DFT results

Within DFT (r2SCAN), PbCePuO2 (I4mm) is found to have a magnetic moment per atom of 1.12 μB/atom.
Within DFT (r2SCAN), BaYAg10 (Pmmm) is found to have an ε_2 at 3 eV excluding the intraband (Drude) term of 3.8 and an ε_2 at 5 eV excluding the intraband (Drude) term of 4.8.
Within DFT (r2SCAN), tetragonal Ba₂Au₃Sn₄Ge (#115) is found to have a bulk modulus of 62 GPa.
GePS (Pnna) was studied in r2SCAN+rVV10 shifted to the HSE06 gap, where its RI (long-wavelength limit) equals 2.76, its ε_inf equals 7.60, its refractive index n (λ = 589 nm) equals 2.99, its zero-frequency electronic birefringence Δn(0) equals 0.146, its Δn at 589 nm equals 0.173 and its optical absorption edge at 1 μm⁻¹ (direct transitions only) equals 2.69 eV.
rhombohedral Na₂SrV₂O₇ (#155) was studied in r2SCAN shifted to the HSE06 gap, where its optical absorption edge at 1 μm⁻¹ (direct transitions only) equals 5.19 eV, its computed onset energy in excess of the band gap E_g equals 0.02 eV, its optical absorption edge at 10 μm⁻¹ (direct transitions only) equals 5.19 eV, its α at 589 nm (direct transitions only) equals 0.00 per μm and its ideal solar cell efficiency η (thickness L = 0.5 μm, direct absorption) equals 0.0 %.
FeNb2O6 (Pbcn) was studied in r2SCAN+U, where its m*_DOS (electrons) equals 6.6 m₀, its effective density of states for electrons at T = 300 K equals 4.3e+20 per cm³, its E(next same-spin CB) − E(lowest CB) equals 0.00 eV, its hole effective mass equals 21 m₀, its DOS effective mass m*_DOS (holes) equals 15 m₀ and its N_V (300 K) equals 1.4e+21 per cm³.
triclinic C₁₀H₁₂S₄ (#2) was studied in r2SCAN+rVV10, where its E above hull equals 165 meV per atom, its energy of cohesion equals 4.50 eV atom⁻¹ and its volumetric mass density equals 1.60 g cm⁻³.
Within r2SCAN+U, monoclinic cobalt dititanate (#15) is found to have an average Co Bader charge of 1.45 e, an average Ti Bader charge of 2.37 e and an average O Bader charge of -1.24 e.
Within r2SCAN+rVV10, Cs2TiI6 (Fm-3m) is found to have a m*_DOS (electrons) of 5.5 m₀, an effective density of states for electrons at T = 300 K of 3.3e+20 per cm³, a CB1–CB2 separation of 0.00 eV, a hole effective mass of 1.1 m₀, a DOS effective mass m*_DOS (holes) of 4.2 m₀ and a N_V (300 K) of 2.1e+20 per cm³.
Within r2SCAN+rVV10, monoclinic CsAlThTe₄ (#11) is found to have a computed electronic band gap of 1.37 eV.
Within DFT (r2SCAN), orthorhombic lithium dihydrogen phosphite (#33) is found to have a bandgap pressure coefficient α_P of 35.0 meV/GPa, a computed change in band gap per unit volumetric strain of -1.05 eV, a computed volume deformation potential of the minimum direct band gap of -1.16 eV and a bulk modulus under hydrostatic loading of 29.9 GPa.
Within r2SCAN+U+rVV10, monoclinic MgMnInCl₅ (#15) is found to have an E_f of -1.60 eV atom⁻¹.
Within DFT (r2SCAN), hexagonal LaCuSi (#187) is found to have a DOS at E_F of 0.51 per eV per atom.
Within r2SCAN+rVV10, monoclinic Ge₃AsP₂ (#12) is found to have an elastic stiffness C11 of 41.3 GPa, an elastic stiffness C12 of 30.5 GPa, an elastic stiffness C13 of 18.0 GPa, an elastic stiffness C22 of 151 GPa, an elastic stiffness C23 of 14.8 GPa and an elastic stiffness C33 of 107 GPa.
tetragonal neptunium diarsenide (#129) was studied in DFT (r2SCAN), where its N(E_F) with SOC equals 0.54 per eV per atom.
antiperovskite Ca3BiN (Pm-3m) was studied in hybrid DFT (HSE06), where its computed electronic band gap equals 1.05 eV.
cubic NaRaTiNbO₆ (#216) was studied in DFT (r2SCAN), where its average Na Bader charge equals 0.91 e, its average Ra Bader charge equals 1.62 e, its average Ti Bader charge equals 2.36 e, its average Nb Bader charge equals 2.83 e and its average O Bader charge equals -1.29 e.
hexagonal Sc₆RhBi₂ (#189) was studied in DFT (r2SCAN), where its per-atom electron population of the occupied Bi(6p) states equals 4.0 and its DOS-weighted average of E − E_F over occupied Bi 6p states equals -3.28 eV.
Within DFT (r2SCAN), orthorhombic Sc₂PtB₆ (#55) is found to have an average QTAIM atomic volume of Sc of 9.4 Å^3, an average QTAIM atomic volume of Pt of 16.3 Å^3 and an average QTAIM atomic volume of B of 8.8 Å^3.
Within DFT (r2SCAN), orthorhombic CaLaNiAu (#38) is found to have a free-carrier plasma energy without interband screening of 3.80 eV, a lowest bare plasma energy over all polarisations of 2.99 eV, a position of the lowest plasmon resonance of 8.98 eV, a quasi-static Q_LSPR (−ε_1/ε_2) at 633 nm of 0.28, a solar absorptance of an opaque sample of 40 % and a light transmittance τ_v of a 10 nm layer of 30 %.
Within DFT (r2SCAN), orthorhombic FrLiNd₂O₄ (#63) (remark: 4f levels left out) is found to have a computed direct band gap of 3.64 eV, a computed E_gap with SO coupling of 3.57 eV and a computed direct gap E_g,dir with spin-orbit coupling included of 3.63 eV.
monoclinic La₂Co (#12) was studied in DFT (r2SCAN), where its volume-normalised absorption cross-section of a small spherical particle in water over 400–700 nm equals 14 μm²/μm³ and its volume-normalised absorption cross-section of a small spherical particle in water over 700–1350 nm equals 4.7 μm²/μm³.
Within r2SCAN+rVV10, orthorhombic Cs₂Li₂HfSe₄ (#21) is found to have a closest Hf–Se contact distance of 2.49 Å, a closest Li–Se contact distance of 2.62 Å and a closest Cs–Se contact distance of 3.73 Å.
Within DFT (r2SCAN), ZnV2O6 (P-1) is found to have an electron band mass of 3.50 m₀.